PBE0-D3(BJ) gives the gas-phase reaction AsPh3 → AsPh2 + Ph a As-C distance to the leaving ligand in the reactant of 1.953 Å, a total Wiberg-Mayer bond order to the leaving ligand of 0.94, a relaxed force constant of the bond that breaks of 254 N/m, a Bader charge on the leaving ligand in the reactant of -0.32 e and an electronic dissociation energy to unrelaxed fragments of 325 kJ/mol.